First-principles data

monoclinic Sc2Mo2C3(001) (C2/m) (5.2 Å slab) was studied in PBEsol+DMFT, where its maximum long-time d-shell magnetic moment in the paramagnetic phase equals 0.138 μ_B, its largest instantaneous d-shell moment m_inst equals 1.751 μ_B and its mass enhancement factor equals 1.065.

Within PBEsol+DMFT, trigonal BaTaRhO6 (P312) is found to have a maximum long-time d-shell magnetic moment in the paramagnetic phase of 1.379 μ_B and a largest instantaneous d-shell moment m_inst of 1.873 μ_B.

Within PBEsol+DMFT, hexagonal Mg3Rh2NiIn3(10-10) (P-62m) (6.5 Å slab) is found to have a maximum long-time d-shell magnetic moment in the paramagnetic phase of 0.053 μ_B, a largest instantaneous d-shell moment m_inst of 1.043 μ_B and a mass enhancement factor of 1.096.

Within PBEsol+DMFT, a substitutional Al impurity at the Ga site (Al_Ga) (next to 3 Pd, 2 Pt and 6 Ti) in hexagonal Ti2PtPdGa2 (P-6m2) (1/12 substitution) is found to have a maximum long-time d-shell magnetic moment in the paramagnetic phase of 0.220 μ_B and a largest instantaneous d-shell moment m_inst of 1.617 μ_B.